First-principles data

Rb3P2Br9 (space group No. 164) was studied in r²SCAN+rVV10, where its volume equals 30.9 Å^3/atom.

Within r²SCAN+rVV10, indium(II) selenide (space group No. 122) is found to have a volume of 29.6 Å^3/atom.

Tl2NiPdCl6 (space group No. 225) was studied in r²SCAN+rVV10, where its volume equals 22.8 Å^3/atom.

iron digermanide (space group No. 225) was studied in DFT (r2SCAN), where its volume equals 16.1 Å^3/atom.

Within hybrid DFT (HSE06), K2SiAs2 (space group No. 72) is found to have a volume of 29.9 Å^3/atom.

VCl2·2H2O (space group No. 12) was studied in DFT (PBE), where its volume equals 13.5 Å^3/atom.

ScAlAs2 (space group I-42d) was studied in hybrid DFT (HSE06), where its volume equals 25.6 Å^3/atom.

Within r²SCAN+U, Ba4Mn3O10 (space group No. 64) is found to have a volume of 14.1 Å^3/atom.